Computed values

[rSCAN] B11 TiAu (P4/nmm): near-Fermi-level density of states (DOS, window half-width ≈ 0.2 eV) = 0.490 states/eV per atom, mean Fermi velocity ⟨v_F⟩ = 4.404 10⁵ m/s
[WC] Sr₂NiCuSb₂ (P6̄m2, no. 187), +2.4% equibiaxial strain in (0001): near-Fermi-level density of states (DOS, window half-width ≈ 0.2 eV) = 0.707 states/eV per atom
[r2SCAN+rVV10] Cu3Au-type HfPt₃: near-Fermi-level density of states (DOS, window half-width ≈ 0.2 eV) = 0.053 states/eV per atom
[DFT (PBEsol)] BaAu₂Ga₂ (I4/mmm, no. 139), uniaxially strained by +2.25% along [001], zero transverse strain: near-Fermi-level density of states (DOS, window half-width ≈ 0.2 eV) = 0.578 states/eV per atom, strain energy = 3.088 meV per atom, axial stress under uniaxial loading (tensile positive) = 1.840 GPa
[DFT (PBEsol)] LaPdAuZn (R3m, no. 160), in the unit cell of LaPdCuZn: near-Fermi-level density of states (DOS, window half-width ≈ 0.2 eV) = 0.459 states/eV per atom, mean Fermi velocity ⟨v_F⟩ = 5.865 10⁵ m/s
[BLYP] Hf₂Ga (I4/mmm, no. 139): near-Fermi-level density of states (DOS, window half-width ≈ 0.2 eV) = 0.464 states/eV per atom, mean Fermi velocity ⟨v_F⟩ = 5.083 10⁵ m/s
[optB88-vdW] BaCu₂Si (Pmmn, no. 59), in the unit cell of BaNi₂Si: near-Fermi-level density of states (DOS, window half-width ≈ 0.2 eV) = 0.402 states/eV per atom
[DFT (PBEsol)] HfNiPtPd (Pmmm), on the lattice of HfRhPtPd: near-Fermi-level density of states (DOS, window half-width ≈ 0.2 eV) = 0.231 states/eV per atom, mean Fermi velocity ⟨v_F⟩ = 2.914 10⁵ m/s, largest on-site spin moment = 0.000 μB, free-carrier plasma energy averaged over all directions = 2.481 eV, orientationally averaged ρλ figure of merit = 47.32 10⁻¹⁶ Ω m²
[DFT-LDA] RhCu₇ (P4/mmm, no. 123): near-Fermi-level density of states (DOS, window half-width ≈ 0.2 eV) = 0.426 states/eV per atom
[mBEEF] RuPt₂AuAl₂ (P4̄m2, no. 115), in the unit cell of RuPt₂CuAl₂: near-Fermi-level density of states (DOS, window half-width ≈ 0.2 eV) = 0.596 states/eV per atom
[DFT-LDA] FeCr₂S₄ (C2/m, no. 12), -2.4% (001) biaxial strain, out-of-plane dimension fixed: near-Fermi-level density of states (DOS, window half-width ≈ 0.2 eV) = 0.659 states/eV per atom
[DFT (PBEsol)] Ta₂Nb₃VC₃ (P3m1, no. 156): near-Fermi-level density of states (DOS, window half-width ≈ 0.2 eV) = 0.384 states/eV per atom, G_VRH = 101.7 GPa, Young's modulus (Voigt–Reuss–Hill average) = 267.8 GPa, elastic constant C11 = 451.5 GPa, elastic constant C12 = 152.2 GPa, elastic constant C13 = 128.3 GPa
[optB88-vdW] MgScHf (P4/nmm): near-Fermi-level density of states (DOS, window half-width ≈ 0.2 eV) = 0.907 states/eV per atom
[HSEsol] Rh₃Sn (P6₃/mmc, no. 194): near-Fermi-level density of states (DOS, window half-width ≈ 0.2 eV) = 0.505 states/eV per atom
[vdW-DF-cx] TaIrAl (P6̄2m, no. 189): near-Fermi-level density of states (DOS, window half-width ≈ 0.2 eV) = 0.392 states/eV per atom
[r2SCAN-L] L12 NbRh₃, -1.5% equibiaxial strain in (110): near-Fermi-level density of states (DOS, window half-width ≈ 0.2 eV) = 0.579 states/eV per atom, mean Fermi velocity ⟨v_F⟩ = 5.132 10⁵ m/s, strain energy = 11.80 meV per atom, average in-plane stress (tensile positive) = -8.394 GPa